Simulation summary

compound	symmetry	case	method	remark	¹⁷⁷Hf A-tensor eigenvalue of smallest magnitude [MHz]	intermediate-magnitude principal value of the ¹⁷⁷Hf hyperfine tensor [MHz]	¹⁷⁷Hf HFC principal value Aii (greatest in magnitude) [MHz]
monoclinic hafnium oxide	P2_1/c, #14	La replacing Hf complexed with Sn replacing Hf, charge 0, spin 1/2, about C1 symmetry, nucleus: Hf with 7 O at 2.03 to 2.21 Å, 2.18 Å from the atom with the most spin	HSE06	the isotropic part lacks core polarization	-9.55	-10.0	-11.4